[HSE06] Si vacancy near the interface of pseudomorphic Si0.5Ge0.5 on Si(001), depth 0.7 Å in Si (interface 1), 1 Ge + 3 Si coordination (remark: one site in one model; the defect moves or rebonds away from this site; this method missed its lab check): a_iso (73Ge, atom with the most spin, q = -1) = -189.2 MHz
[HSE06] GeO2/Ge(001) interface with a nearby oxygen vacancy, 2-coordinated site (all Ge) in amorphous GeO2, 4.9 Å away from interface 2 (remark: one site in one model; this method missed its lab check): a_iso (73Ge, atom with the most spin, q = +1) = -747.7 MHz